Calculated properties

gaseous BH2(CO), name: carbonyldihydridoboron by binary-encounter-Bethe (BEB) theory on G0W0 levels//ωB97X-D3(BJ) (remark: this method missed its lab check) => total electron ionization (EI) cross-section maximum 5.65 Å²